First-principles data

Q: What does DFT (r2SCAN) give for Sc3RuRh2Ge3 (Amm2)?
A: The plasma frequency ωp is 4.39 eV, the square root of the mean-square Fermi velocity is 5.77 ×10⁵ m/s, the ρλ is 15.3 ×10⁻¹⁶ Ω m², the ħω_p,min is 1.50 eV, the maximum Drude plasma frequency is 7.27 eV and the ρ0λ along the best axis is 5.78 ×10⁻¹⁶ Ω m².

Task: estimate the DFT (r2SCAN) result for ordered LaAu2In0.5Al1.5 (P-4m2, #115).
Answer: plasma frequency ωp 4.85 eV, square root of the mean-square Fermi velocity 5.94 ×10⁵ m/s, ρλ 13.3 ×10⁻¹⁶ Ω m², ħω_p,min 3.59 eV, maximum Drude plasma frequency 5.36 eV and ρ0λ along the best axis 11.1 ×10⁻¹⁶ Ω m²

Task: estimate the DFT (r2SCAN) result for La3Ir3Ga (Cmcm, #63).
Answer: plasma frequency ωp 2.74 eV, square root of the mean-square Fermi velocity 3.96 ×10⁵ m/s, ρλ 27.2 ×10⁻¹⁶ Ω m², ħω_p,min 1.70 eV, maximum Drude plasma frequency 3.64 eV and ρ0λ along the best axis 16.2 ×10⁻¹⁶ Ω m²

Q: What does DFT (r2SCAN) give for VRh3Zn2 (P4/mmm, #123)?
A: The plasma frequency ωp is 3.57 eV, the square root of the mean-square Fermi velocity is 4.01 ×10⁵ m/s, the ρλ is 16.7 ×10⁻¹⁶ Ω m², the ħω_p,min is 3.38 eV, the maximum Drude plasma frequency is 3.66 eV and the ρ0λ along the best axis is 14.8 ×10⁻¹⁶ Ω m².

Q: What does DFT (r2SCAN) give for CaAu7 (Fm-3m)?
A: The plasma frequency ωp is 6.88 eV, the square root of the mean-square Fermi velocity is 9.06 ×10⁵ m/s and the ρλ is 10.5 ×10⁻¹⁶ Ω m².

Q: What does DFT (r2SCAN) give for Ag5Al3 (Pmm2)?
A: The plasma frequency ωp is 7.19 eV, the square root of the mean-square Fermi velocity is 10.4 ×10⁵ m/s, the ρλ is 10.3 ×10⁻¹⁶ Ω m², the ħω_p,min is 6.57 eV, the maximum Drude plasma frequency is 7.85 eV and the ρ0λ along the best axis is 8.99 ×10⁻¹⁶ Ω m².

Task: estimate the DFT (r2SCAN) result for TaNb2W (P2/m, #10).
Answer: plasma frequency ωp 7.32 eV, square root of the mean-square Fermi velocity 5.90 ×10⁵ m/s, ρλ 5.88 ×10⁻¹⁶ Ω m², ħω_p,min 6.81 eV, maximum Drude plasma frequency 8.16 eV and ρ0λ along the best axis 4.77 ×10⁻¹⁶ Ω m²

Q: What does DFT (r2SCAN) give for body-centered cubic Pd?
A: The plasma frequency ωp is 8.29 eV, the square root of the mean-square Fermi velocity is 5.69 ×10⁵ m/s and the ρλ is 4.56 ×10⁻¹⁶ Ω m².
In experiments on Pd (Fm-3m), the plasma energy is 5.5 eV.

Task: estimate the DFT (r2SCAN) result for Sc3PtGe3 (C2/m).
Answer: plasma frequency ωp 2.65 eV, square root of the mean-square Fermi velocity 3.45 ×10⁵ m/s, ρλ 25.3 ×10⁻¹⁶ Ω m², ħω_p,min 2.36 eV, maximum Drude plasma frequency 3.04 eV and ρ0λ along the best axis 19.9 ×10⁻¹⁶ Ω m²

Q: What does DFT (r2SCAN) give for MgCrRh6 (P4/mmm, #123)?
A: The plasma frequency ωp is 4.42 eV, the square root of the mean-square Fermi velocity is 3.25 ×10⁵ m/s, the ρλ is 9.41 ×10⁻¹⁶ Ω m², the ħω_p,min is 3.79 eV, the maximum Drude plasma frequency is 4.71 eV and the ρ0λ along the best axis is 8.48 ×10⁻¹⁶ Ω m².

Task: estimate the DFT (r2SCAN) result for Pr7Ni3 (P63mc).
Answer: plasma frequency ωp 1.81 eV, square root of the mean-square Fermi velocity 1.90 ×10⁵ m/s, ρλ 30.4 ×10⁻¹⁶ Ω m², ħω_p,min 1.70 eV, maximum Drude plasma frequency 2.02 eV and ρ0λ along the best axis 24.8 ×10⁻¹⁶ Ω m²

Task: estimate the DFT (r2SCAN) result for Ti3ZnC (Pm-3m).
Answer: plasma frequency ωp 3.46 eV, square root of the mean-square Fermi velocity 3.34 ×10⁵ m/s and ρλ 13.9 ×10⁻¹⁶ Ω m²